r2SCAN meta-GGA predicts that a neutral silicon antisite on the germanium site (SiGe) (site 1 of 6) in Ge<sub>3</sub>Si<sub>4</sub> [P1] (28 atoms/cell) has a computed largest gap near E<sub>F</sub> of 0.741 eV and a computed energy gap between occupied and unoccupied states of 0.741 eV.

WC predicts that the AgCu (11-20) surface [R-3m] (film 8.3 angstroms in thickness) (remark: doubtful: the k-mesh, or the interpolation on it, may be too coarse) has a work function φ of 4.14 eV.

r2SCAN meta-GGA predicts that CoNiIrSi6 [Imm2] has an electronic DOS in a window of about ±0.4 eV centered on the Fermi energy of 0.237 states/eV per atom and a ΔH<sub>mix</sub> relative to CoNi<sub>2</sub>Si<sub>6</sub> (Immm) and CoIr<sub>2</sub>Si<sub>6</sub> (Immm) of -7.483 meV per atom.

B3LYP predicts that the Mg<sub>3</sub>O<sub>5</sub>Zn<sub>2</sub> (110) surface [I4/mmm] (film 4.2 angstroms in thickness) has a computed lowest direct band-gap energy E<sub>dir</sub> of 4.386 eV.

DFT (PBEsol) gives GeSi [P3m1] (+1.5% in-plane biaxial strain, (0001)-oriented (pseudocubic {111})) an a-axis lattice constant of 3.991 Å and a c-axis lattice parameter of 9.552 Å.

SCAN gives a (010) slab of mohite (dicopper tin trisulfide) (film 17.1 angstroms in thickness) an electron affinity χ of 4.94 eV.

PET-MAD-S 1.6 (machine-learned potential) predicts that the (001) surface of ZrVP [Pnma] (11.7 Å film) has a surface energy of 2.44 J/m².

DFT (PBE) predicts that Al<sub>2</sub>AsP [Pm] has a formation energy per atom of -0.55 eV per atom.